Computed values

At the GGA-PBE level, Cu2Zn3O5 (R3m) shows a mean density of states in a window of roughly ±0.2 eV centred on EF of 0.575 states/eV per atom and a largest atomic spin magnetic moment of 0.039 μ_B. According to GGA-PBEsol, tetragonal Ag₂SrSi₂ (I4/mmm) (+3% biaxial strain in the (001) plane) has a mean density of states in a window of roughly ±0.2 eV centred on EF of 0.323 states/eV per atom and an avg. in-plane stress (+ = tension) of 3.356 GPa. According to SevenNet-l3i5 (machine-learned potential), hexagonal CoMnSc₁₂Te₄ (P6̄2m) (at 2 GPa) has an atomic volume of 21.4 Å3/atom. At the PW91 level, monoclinic InSc₂Y₃N₆ (P2/m) shows an electron effective mass of 0.26 m_e. According to GGA-PBEsol, a two-dimensional (2D) nanosheet of GST-124 (GeSb₂Te₄) (+1.5% biaxial strain in its plane) (remark: doubtful) has an E_vac − E_VBM of 5.18 eV. At the GGA-PBE level, a two-dimensional (2D) nanosheet of ordered ZrS₁.₅Se₀.₅ (on the lattice of Sn2S3Se) shows an E_vac − E_VBM of 6.37 eV. According to Stillinger-Weber (force field), rhombohedral Zn₅Hg₂S₆Te (R3m) has an atomic volume of 22.6 Å3/atom. According to GGA-PBE, orthorhombic Al₄CuNiIr₂ (Cmmm) (-1.2% uniaxial strain along [010]) has an atomic volume of 13.2 Å3/atom. According to GGA-PBEsol, cubic caesium tin bromide (-1% biaxial strain in the (110) plane) (remark: doubtful: the gap is so narrow that the bands may be crossed or inverted) has a calculated smallest direct gap of 0.118 eV. According to GGA-PBE, orthorhombic Hf₂LaNaO₆ (Amm2) (remark: doubtful: it includes the strain energy of another functional's geometry) has a formation energy of -3.30 eV per atom. According to GGA-PBEsol, rhombohedral InScO₃ (R3̄) has an elastic stiffness constant C13 of 77.14 GPa, an elastic stiffness constant C33 of 189.3 GPa, an elastic stiffness constant C44 of 47.28 GPa, a Poisson's ratio from the Hill-averaged bulk and shear moduli of 0.306, a speed of sound (longitudinal, polycrystalline) of 6.487 km/s and a transverse sound velocity vt of the polycrystalline aggregate of 3.432 km/s. According to r²SCAN, hexagonal CuLa₂P₂Se (P6̄m2) (remark: doubtful: it includes the strain energy of another functional's geometry) has a formation energy of -1.06 eV per atom. According to GGA-PBEsol, rhombohedral Al₂PBi (R3̄m) (+1.2% biaxial strain in the (0001) plane) has a unit cell dimension a of 3.735 Å, a cell parameter along the c axis of 20.57 Å, a mass density of 5.893 g/cc, a mean distance to the closest neighbouring atom of 2.655 Å, a shortest Bi–X distance (X in the first shell) of 3.001 Å and a distance from Bi to its farthest first-shell neighbor of 3.001 Å. When unstrained SiC (α, P63mc) is measured, the hole mass is 1 m_e (weighted average). At the GGA-PBE level, 21R-carborundum (-0.75% uniaxial strain along [0001]) shows a hole conductivity effective mass (directional harmonic mean) of 0.623 m_e, an energy difference ΔE with respect to the unstrained lattice of 0.996 meV atom⁻¹ and a uniaxial stress σ (positive in tension) of -3.987 GPa. According to optB88-vdW, trigonal HfSSe (P3m1) (+2% biaxial strain in the (0001) plane) has a calculated smallest direct gap of 1.651 eV. At the GGA-PBE level, Si2CGe (P-4m2) shows a unit cell dimension a of 3.450 Å, a cell parameter along the c axis of 5.135 Å, a mass density of 3.825 g/cc and a mean distance to the closest neighbouring atom of 2.079 Å.